Computed values

formula & space group & functional & result \\
\hline
Ni2InSn & Pmmn, No. 59 & r2SCAN & imaginary part of the dielectric constant due to interband transitions at 3 eV 14; imaginary part of the dielectric constant due to interband transitions at 5 eV 6.1 \\
MgRhIrGe & F-43m & r2SCAN & imaginary part of the dielectric constant due to interband transitions at 0.5 eV 20; imaginary part of the dielectric constant due to interband transitions at 0.75 eV 32; imaginary part of the dielectric constant due to interband transitions at 1 eV 32; imaginary part of the dielectric constant due to interband transitions at 1.25 eV 25; imaginary part of the dielectric constant due to interband transitions at 1.5 eV 20; imaginary part of the dielectric constant due to interband transitions at 2 eV 19 \\
Pd2CuAu & P4/mmm & r2SCAN & imaginary part of the dielectric constant due to interband transitions at 3 eV 10; imaginary part of the dielectric constant due to interband transitions at 5 eV 5.0 \\
La2PtSe & R-3m & r²SCAN+rVV10 & imaginary part of the dielectric constant due to interband transitions at 3 eV 4.1; imaginary part of the dielectric constant due to interband transitions at 5 eV 7.9 \\
Ag3TiS4 & I-42m, No. 121 & r2SCAN & imaginary part of the dielectric constant due to interband transitions at 3 eV 9.3; imaginary part of the dielectric constant due to interband transitions at 5 eV 2.2 \\
Ru2HfIn & P4/mmm, No. 123 & r2SCAN & imaginary part of the dielectric constant due to interband transitions at 0.5 eV 30; imaginary part of the dielectric constant due to interband transitions at 0.75 eV 15; imaginary part of the dielectric constant due to interband transitions at 1 eV 8.7; imaginary part of the dielectric constant due to interband transitions at 1.25 eV 9.0; imaginary part of the dielectric constant due to interband transitions at 1.5 eV 13; imaginary part of the dielectric constant due to interband transitions at 2 eV 17 \\
Y2Pd4Pt2B & I4/mmm, No. 139 & r2SCAN & imaginary part of the dielectric constant due to interband transitions at 3 eV 15; imaginary part of the dielectric constant due to interband transitions at 5 eV 9.2 \\
Sc3AgAl2 & P4/mmm & r2SCAN & imaginary part of the dielectric constant due to interband transitions at 3 eV 9.7; imaginary part of the dielectric constant due to interband transitions at 5 eV 6.0 \\
SrPtCuIn5 & Imm2, No. 44 & r2SCAN & imaginary part of the dielectric constant due to interband transitions at 0.5 eV 46; imaginary part of the dielectric constant due to interband transitions at 0.75 eV 42; imaginary part of the dielectric constant due to interband transitions at 1 eV 48; imaginary part of the dielectric constant due to interband transitions at 1.25 eV 48; imaginary part of the dielectric constant due to interband transitions at 1.5 eV 38; imaginary part of the dielectric constant due to interband transitions at 2 eV 24 \\
Ti4CN3 & R-3m, No. 166 & r2SCAN & imaginary part of the dielectric constant due to interband transitions at 3 eV 6.3; imaginary part of the dielectric constant due to interband transitions at 5 eV 8.9 \\
IrCuGa3 & C2/m, No. 12 & r2SCAN & imaginary part of the dielectric constant due to interband transitions at 0.5 eV 44; imaginary part of the dielectric constant due to interband transitions at 0.75 eV 33; imaginary part of the dielectric constant due to interband transitions at 1 eV 27; imaginary part of the dielectric constant due to interband transitions at 1.25 eV 23; imaginary part of the dielectric constant due to interband transitions at 1.5 eV 18; imaginary part of the dielectric constant due to interband transitions at 2 eV 18 \\
YMgSn & I4/mmm & r2SCAN & imaginary part of the dielectric constant due to interband transitions at 3 eV 14; imaginary part of the dielectric constant due to interband transitions at 5 eV 7.4 \\
Sc2GaAlC & P4/mmm, No. 123 & r2SCAN & imaginary part of the dielectric constant due to interband transitions at 3 eV 15; imaginary part of the dielectric constant due to interband transitions at 5 eV 7.9 \\
Hf2NiC & Cmcm & r2SCAN & imaginary part of the dielectric constant due to interband transitions at 0.5 eV 35; imaginary part of the dielectric constant due to interband transitions at 0.75 eV 22; imaginary part of the dielectric constant due to interband transitions at 1 eV 18; imaginary part of the dielectric constant due to interband transitions at 1.25 eV 13; imaginary part of the dielectric constant due to interband transitions at 1.5 eV 13; imaginary part of the dielectric constant due to interband transitions at 2 eV 18 \\
Ni2AgZn9 & P4/mmm, No. 123 & r2SCAN & imaginary part of the dielectric constant due to interband transitions at 3 eV 13; imaginary part of the dielectric constant due to interband transitions at 5 eV 5.0 \\
CaMgPt2Al & I-4m2, No. 119 & r2SCAN & imaginary part of the dielectric constant due to interband transitions at 0.5 eV 37; imaginary part of the dielectric constant due to interband transitions at 0.75 eV 34; imaginary part of the dielectric constant due to interband transitions at 1 eV 26; imaginary part of the dielectric constant due to interband transitions at 1.25 eV 26; imaginary part of the dielectric constant due to interband transitions at 1.5 eV 17; imaginary part of the dielectric constant due to interband transitions at 2 eV 12 \\
Sc5ON4 & Immm, No. 71 & r2SCAN & imaginary part of the dielectric constant due to interband transitions at 0.5 eV 20; imaginary part of the dielectric constant due to interband transitions at 0.75 eV 4.6; imaginary part of the dielectric constant due to interband transitions at 1 eV 1.8; imaginary part of the dielectric constant due to interband transitions at 1.25 eV 0.90; imaginary part of the dielectric constant due to interband transitions at 1.5 eV 0.53; imaginary part of the dielectric constant due to interband transitions at 2 eV 0.26 \\
BaMg5Au3 & Cmcm, No. 63 & r2SCAN & imaginary part of the dielectric constant due to interband transitions at 3 eV 5.5; imaginary part of the dielectric constant due to interband transitions at 5 eV 3.9 \\
Zr2V3Ru & R-3m, No. 166 & r2SCAN & imaginary part of the dielectric constant due to interband transitions at 0.5 eV 71; imaginary part of the dielectric constant due to interband transitions at 0.75 eV 59; imaginary part of the dielectric constant due to interband transitions at 1 eV 41; imaginary part of the dielectric constant due to interband transitions at 1.25 eV 45; imaginary part of the dielectric constant due to interband transitions at 1.5 eV 49; imaginary part of the dielectric constant due to interband transitions at 2 eV 33 \\
Hf4VIr3 & I4/mmm, No. 139 & r2SCAN & imaginary part of the dielectric constant due to interband transitions at 0.5 eV 82; imaginary part of the dielectric constant due to interband transitions at 0.75 eV 48; imaginary part of the dielectric constant due to interband transitions at 1 eV 35; imaginary part of the dielectric constant due to interband transitions at 1.25 eV 29; imaginary part of the dielectric constant due to interband transitions at 1.5 eV 24; imaginary part of the dielectric constant due to interband transitions at 2 eV 23 \\
CrSi & P4/nmm & r2SCAN & imaginary part of the dielectric constant due to interband transitions at 0.5 eV 52; imaginary part of the dielectric constant due to interband transitions at 0.75 eV 45; imaginary part of the dielectric constant due to interband transitions at 1 eV 39; imaginary part of the dielectric constant due to interband transitions at 1.25 eV 26; imaginary part of the dielectric constant due to interband transitions at 1.5 eV 32; imaginary part of the dielectric constant due to interband transitions at 2 eV 16 \\
URu2Si2 & I4/mmm, No. 139 & r2SCAN & imaginary part of the dielectric constant due to interband transitions at 3 eV 14; imaginary part of the dielectric constant due to interband transitions at 5 eV 9.5 \\
Y3Pt4Al4 & Immm, No. 71 & r2SCAN & imaginary part of the dielectric constant due to interband transitions at 0.5 eV 84; imaginary part of the dielectric constant due to interband transitions at 0.75 eV 55; imaginary part of the dielectric constant due to interband transitions at 1 eV 34; imaginary part of the dielectric constant due to interband transitions at 1.25 eV 29; imaginary part of the dielectric constant due to interband transitions at 1.5 eV 25; imaginary part of the dielectric constant due to interband transitions at 2 eV 15 \\
Sr2MgPt3Ga4 & P-4m2, No. 115 & r2SCAN & imaginary part of the dielectric constant due to interband transitions at 0.5 eV 74; imaginary part of the dielectric constant due to interband transitions at 0.75 eV 44; imaginary part of the dielectric constant due to interband transitions at 1 eV 36; imaginary part of the dielectric constant due to interband transitions at 1.25 eV 23; imaginary part of the dielectric constant due to interband transitions at 1.5 eV 18; imaginary part of the dielectric constant due to interband transitions at 2 eV 13 \\